Calculated properties

PBEsol predicts that orthorhombic ordered Sn₁.₅Si₁.₅Pb [Amm2, No. 38] (1 GPa) has a V/N of 29.5 Å^3/atom.